Formula; Space group; System; Functional; Remark; Result; observed
Fe2CrCSn; P4/mmm; +3% uniaxial strain along [001]; PET-OMat-S (machine-learned potential); -; "strain energy 8.344 meV per atom; stress along the uniaxial loading direction (positive for tension) 7.195 GPa"; -
cubic CsCdCl3; Pm-3m, no. 221; ε_biax = +4.5% in the (001) plane; r²SCAN; -; "theoretical density 3.776 g cm⁻³; average nearest-neighbor distance 2.874 Å; minimum first-shell distance around Cl 2.559 Å; longest center-to-vertex distance in the Cl coordination polyhedron 2.748 Å; strain perpendicular to the (001) plane -2.674 %"; unstrained CsCdCl3 (P63/mmc): density 3.96 g/cm³ (single crystal, measured density)
Ta4SiCN2; Pmm2, no. 25; -; GGA-PBEsol; -; "frequency of the lowest Γ-point optical mode (negative values denote imaginary frequencies) 76.76 cm-1; electron-phonon mass enhancement parameter λ 0.470; electron mean free path at room temperature 3.960 nm"; -
HfGeO4; I4_1/amd, no. 141; -; r²SCAN; without LO-TO splitting; top zone-centre optical mode 921 cm-1; -
LaHfNbO6; P-31c, no. 163; ε_biax = +1% in the (0001) plane; HSE06; -; calculated lowest direct band-gap energy E_dir 5.359 eV; -
KGaSi; P6_3/mmc, no. 194; -; HSE06; -; atomic volume 27 Å3/atom; -
Ti2AgAl3; P3m1, no. 156; -; HSE06; -; calculated energy band gap 0.0 eV; -
Ni4AuSn3; P4/mmm, no. 123; -; HSE06; doubtful: it includes the strain energy of another functional's geometry; formation energy -0.1 eV per atom; -